{"compound": "Mg4Y2C3Se", "space_group": "P63/mmc, #194", "method": "r2SCAN", "calculated density [g/cm3]": 4.03, "formation energy ΔE_cp relative to the most competing phases [meV/atom]": 90, "E_coh [eV per atom]": 4.53}
{"compound": "LiMgMn2Ge2", "space_group": "P4mm", "method": "r2SCAN", "heat of formation [eV per atom]": -0.3}
{"compound": "tritin tetroxide", "space_group": "C2/m, #12", "system": "scheme: MBD-FI, parts: layers", "method": "HSE06+MBD-FI (on r2SCAN+rVV10's structures)", "HSE06+MBD-FI exfoliation energy [meV/Å^2]": 25.8}
{"compound": "HfY3SrN5", "space_group": "P3m1, #156", "method": "r2SCAN", "theoretical smallest direct gap [eV]": 1.28}
{"compound": "Fe3VScLu", "space_group": "P213, #198", "system": "(100)-oriented surface", "method": "r2SCAN", "electron work function [eV]": 3.5}
{"compound": "V2Fe3CoO10", "space_group": "C2, #5", "method": "HSE06", "mean altermagnetic spin-splitting energy calculated with the HSE06 hybrid functional [eV]": 0.246}
{"compound": "CuGe2N3", "space_group": "Cmc21, #36", "method": "r2SCAN", "atomic volume [Å³ per atom]": 11}
{"compound": "ZrAs2Se5", "space_group": "P-6m2", "method": "r2SCAN+rVV10", "magnetization M [Bohr magnetons per atom]": 0.0}
{"compound": "Al3B", "space_group": "P-3, #147", "method": "r2SCAN", "theoretical VBM–CBM gap [eV]": 0.0}
{"compound": "alumina", "space_group": "P2/m, #10", "method": "r2SCAN", "magnetization M [Bohr magnetons per atom]": 0.0}
{"compound": "ZrSbAs", "space_group": "P2/m, #10", "method": "r2SCAN+rVV10", "calculated density [g/cm3]": 6.61, "formation energy ΔE_cp relative to the most competing phases [meV/atom]": 75, "E_coh [eV per atom]": 4.77, "total DOS at the Fermi energy [per eV per atom]": 0.36}
{"compound": "FeNi6O7", "space_group": "C2/c, #15", "method": "r2SCAN+U", "theoretical VBM–CBM gap [eV]": 1.9}
{"compound": "perovskite yttrium chromite", "method": "r2SCAN+U", "maximum altermagnetic spin splitting [eV]": 0.11, "average altermagnetic spin splitting [eV]": 0.020, "E(lowest non-altermagnetic order) − E(lowest altermagnetic order) [meV per magnetic atom]": 3.1}
{"compound": "TiY4Sb5", "space_group": "Pmmn, #59", "method": "r2SCAN+rVV10", "calculated density [g/cm3]": 6.01, "formation energy ΔE_cp relative to the most competing phases [meV/atom]": 24, "E_coh [eV per atom]": 4.84, "total DOS at the Fermi energy [per eV per atom]": 0.21}
{"compound": "Nb3As4", "space_group": "C2/m, #12", "method": "r2SCAN+rVV10", "calculated density [g/cm3]": 7.77, "formation energy ΔE_cp relative to the most competing phases [meV/atom]": 32, "E_coh [eV per atom]": 5.36, "total DOS at the Fermi energy [per eV per atom]": 0.22}
{"compound": "CoMn2Si3", "space_group": "P3, #143", "method": "r2SCAN", "heat of formation [eV per atom]": -0.4}